Calculated properties

At the r²SCAN+rVV10 level, an antiparallel bilayer of PtSe2 with its upper layer shifted 5/12 of the cell's long diagonal from AbC CbA stacking (under a vertical pressure of 4 GPa, sites lettered from the bottom, anions in capitals, AbC AcB is at 1/3) (remark: not checked against measurements) shows a H − H(AbC AcB) of 33.90 meV per unit cell, an interlayer gap Δz between the interfacial atomic planes of 2.639 angstrom and an electrostatic potential step Δφ across the slab (vacuum above minus below) of 89.3 mV.
At the LDA level, antiparallel bilayer SnSe2 with eclipsed interfacial anions (AbC CbA stacking) (under a normal load of 4 GPa, stacking sequence read from the bottom, uppercase = anion) (remark: not checked against measurements) shows a H − H(AbC AcB) of 400.09 meV per unit cell and an interlayer gap Δz between the interfacial atomic planes of 3.291 angstrom.
According to r²SCAN+rVV10, an antiparallel bilayer of PtS2 with its upper layer shifted 5/12 of the cell's long diagonal from AbC CbA stacking (under a vertical pressure of 8 GPa, sites lettered from the bottom, anions in capitals, AbC AcB is at 1/3) (remark: not checked against measurements) has a H − H(AbC AcB) of 43.25 meV per unit cell, an interlayer gap Δz between the interfacial atomic planes of 2.406 angstrom and an electrostatic potential step Δφ across the slab (vacuum above minus below) of 134.7 mV.
At the r²SCAN+rVV10 level, an antiparallel bilayer of HfS2 in AbC CbA stacking (under a vertical pressure of 8 GPa, sites lettered from the bottom, anions in capitals) (remark: not checked against measurements) shows a H − H(AbC AcB) of 311.48 meV per unit cell and an interlayer gap Δz between the interfacial atomic planes of 2.977 angstrom.